With LDA on r2SCAN+rVV10 geometries, we obtain for a free-standing (101) film of 8 cation layers cut from polar orthorhombic (Pca21) ZrO2 (polar axis c, with 3 HF taken up on each face per 37 Å² cell) (remark: not checked against measurements; includes the effect of the field from its faces' net charge; it may have no barrier to the lower form; only metastable) a slab energy in excess of the bulk crystal and free HF at 0 K, divided by the total area of both surfaces of -0.822 J/m^2, a total energy referenced to the bulk monoclinic (P21/c) crystal and isolated HF molecules at T = 0 K of -197.6 meV per cation and a [E(slab + n HF) − E(bare slab) − n E(HF)]/n of -2.194 eV.
With LDA on r2SCAN+rVV10 geometries, we obtain for a Pca2_1 HfO2 (111) slab in vacuum (5 cation layers) (polar axis [001], H2O-covered surfaces (3 H2O/45 Å² each)) (remark: not checked against measurements; includes the effect of the field from its faces' net charge) a slab energy in excess of the bulk crystal and free H2O at 0 K, divided by the total area of both surfaces of -0.178 J/m^2 and a total energy referenced to the bulk monoclinic (P21/c) crystal and isolated H2O molecules at T = 0 K of -1.2 meV per cation.